DFT results

an O vacancy with added S near the interface of HfO2 on Si(001), 0.3 Å into the amorphous HfO2 from interface 1, the upper (001) face of Si against HfO2 by DFT-HSE06 (remark: one site in one model; not checked against measurements) -> energy required to remove the S atom to a free neutral atom at fixed defect charge +1 5.18 eV
cubic CoSi$_{2}$ (cobalt silicide) [Fm$\bar{3}$m, #225], freestanding NW (wire axis ∥ [110], D = 1.94 nm), 89 atoms per unit cell, composition Co$_{30}$Si$_{59}$, competing magnetic state with local moments up to 0.44 μ_B summing to 1.01 μ_B by DFT-r2SCAN (remark: its moments are unsure) -> total energy relative to the non-spin-polarised solution (per cell of 89 atoms) 0.018 eV
bare AlN(10$\bar{1}$0), reaction Si2H6(g) → SiH3* + SiH3* (dissociative adsorption; SiH3 goes to the N atom and SiH3 to the Al atom) at two top atoms that face each other across a trough (bare Al and bare N), computational cell spanning 1.23 nm^2 by HSE06-D3(BJ)//r2SCAN+rVV10 (remark: not checked against measurements; other bonds change too; the product isn't quite the equation's) -> relative energy of the product (non-interacting reactants taken as zero) -2.45 eV
nitrogen substituting for oxygen near the interface of amorphous HfO$_{2}$ on amorphous InGaZn$_{4}$O$_{7}$, 6.7 Å from interface 1 on the amorphous InGaZn$_{4}$O$_{7}$ side by TASK (remark: one site in one model; a metastable level in HSE06; the glass itself may hold the carrier; includes a wider rearrangement of the stack; an unsure charge correction; its depth differs with its charge; the same calculation in HSE06 missed its lab check) -> Fermi level above the amorphous InGaZn$_{4}$O$_{7}$ VBM at which charge states +5 and +4 have equal formation energy 0.90 eV, Fermi level above the amorphous InGaZn$_{4}$O$_{7}$ VBM at which charge states +4 and +3 have equal formation energy 1.29 eV
alpha-Al$_{2}$O$_{3}$ [R$\bar{3}$c, #167], Hf–Mg complex (Hf$_\text{Al}$–Mg$_\text{Al}$), energetically preferred configuration in each charge state by HSEsol (remark: not checked against measurements) -> (1+/0) CTL above the VBM 0.34 eV, pressure coefficient of the (+1/0) transition level relative to the valence band maximum -7 meV/GPa, shift per unit pressure of the (+1/0) trap depth measured from the conduction band edge, E$_{C}$ − E$_{T}$ 56 meV/GPa
beta-Ga$_{2}$O$_{3}$, N–S complex (N$_\text{O}$–S$_\text{O}$), charge +1, on the O site with 3 Ga at 1.84 to 1.94 Å, atom: S with 1 N at 1.73 Å and 3 Ga at 2.26 to 2.31 Å, part of the defect by DFT-r2SCAN -> ground-state partial charge on sulfur from Bader analysis -0.19 e
isolated Co(ads) on biaxially strained Ag(111) (ε = −3%, compressive) by transition-state theory on RPBE with r2SCAN+rVV10's prefactor (remark: not checked against measurements; only a scale, as the barrier is under 3 kT) -> jump rate per path along the easiest diffusion direction at 25 °C 5.3e+11 s⁻¹, jump rate per path along the easiest diffusion direction at 100 °C 6.9e+11 s⁻¹, jump rate per path along the easiest diffusion direction at 250 °C 9.3e+11 s⁻¹, jump rate per path along the easiest diffusion direction at 400 °C 1.1e+12 s⁻¹
clean wurtzite ZnO(10$\bar{1}$0) surface, recoil ejection of Zn from the surface, 1.34 nm² slab at 0 K, Zn launched at 14.72 eV along the outward normal from 0.84 Å below the top atom, 4 bonds to substrate O, single run by r2SCAN molecular dynamics -> magnetic moment from the spin density inside the Zn's atomic spheres at a simulation time of 67.01 fs 0.32 μ_B, magnetic moment from the spin density inside the Zn's atomic spheres at a simulation time of 79.61 fs 0.34 μ_B, magnetic moment from the spin density inside the Zn's atomic spheres at a simulation time of 97.02 fs 0.28 μ_B, magnetic moment from the spin density inside the Zn's atomic spheres at a simulation time of 118.01 fs 0.00 μ_B, magnetic moment from the spin density inside the Zn's atomic spheres at a simulation time of 140.33 fs 0.00 μ_B, magnetic moment from the spin density inside the Zn's atomic spheres at a simulation time of 161.32 fs 0.00 μ_B